MgCdZn6O8 [Cm], P substituting for O (site 2 of 6), 1 in 16
functional: DFT-PBEsol
theoretical highest occupied to lowest unoccupied eigenvalue gap: 0.000 eV

β-germanium nitride, carbon substituting for nitrogen (site 2 of 2), 1/16 substitution
functional: HSE06@PBE
theoretical highest occupied to lowest unoccupied eigenvalue gap: 1.794 eV
net μ_spin per cell: 1 μB
largest atomic spin magnetic moment: 0.243 μB

PbSnTe2 [R-3m], thallium substituting for tin, 25% Tl doping
functional: PW91
theoretical highest occupied to lowest unoccupied eigenvalue gap: 0.000 eV

ordered HfS1.5Se0.5 [P3m1], niobium substituting for hafnium (next to 6 S), doped at 1 in 8, biaxially strained by -1.5% in the (0001) plane
functional: r2SCAN+rVV10
remark: doubtful: the moment doesn't fit the electron count, so bands are partly filled on this k-mesh
theoretical highest occupied to lowest unoccupied eigenvalue gap: 0.000 eV

Ca2AsH [P4/mmm], neutral hydrogen vacancy, 32-site supercell
functional: PBEsol+D3(BJ)
theoretical highest occupied to lowest unoccupied eigenvalue gap: 0.000 eV

ordered Sn0.375Si0.625 [Amm2], neutral silicon vacancy (site 1 of 4), 32-site supercell
functional: DFT (LDA)
theoretical highest occupied to lowest unoccupied eigenvalue gap: 0.000 eV

stibiocolumbite (SbNbO4), neutral niobium interstitial, 48-site supercell
functional: HSE06@PBE
theoretical highest occupied to lowest unoccupied eigenvalue gap: 1.091 eV
net μ_spin per cell: 1 μB
largest atomic spin magnetic moment: 0.439 μB

NaCdP [P63mc], neutral phosphorus interstitial, 24-site supercell
functional: DFT-PBEsol
remark: doubtful: the moment doesn't fit the electron count, so bands are partly filled on this k-mesh
theoretical highest occupied to lowest unoccupied eigenvalue gap: 0.000 eV

ReSTe [I-4m2], neutral Te vacancy, 24-atom cell
functional: HSEsol
theoretical highest occupied to lowest unoccupied eigenvalue gap: 0.000 eV

1T-SnSe2 [P-3m1], Ge substituting for Sn, 1 in 9
functional: DFT (LDA)
theoretical highest occupied to lowest unoccupied eigenvalue gap: 0.000 eV

Lu4NiCd [F-43m], neutral lutetium vacancy (next to 2 Ni), 24-site supercell
functional: DFT-PBEsol
theoretical highest occupied to lowest unoccupied eigenvalue gap: 0.000 eV

gallium antimonide (GaSb)
functional: PBE+D3(BJ)
theoretical highest occupied to lowest unoccupied eigenvalue gap: 0.015 eV

CdZn3O4 [P3m1], N substituting for O (site 3 of 8), 1 in 24
functional: DFT-r2SCAN
theoretical highest occupied to lowest unoccupied eigenvalue gap: 0.000 eV

AuAgTe4 [P2/c], neutral Te interstitial, 24-atom cell
functional: PBE+D3(BJ)
theoretical highest occupied to lowest unoccupied eigenvalue gap: 0.000 eV

TiSn3S4Se4 [Cm], phosphorus substituting for sulfur (site 2 of 3), 25% P doping
functional: AM05
theoretical highest occupied to lowest unoccupied eigenvalue gap: 0.000 eV

YSc2N3 [C2/m]
functional: DFT-PBE
theoretical highest occupied to lowest unoccupied eigenvalue gap: 0.092 eV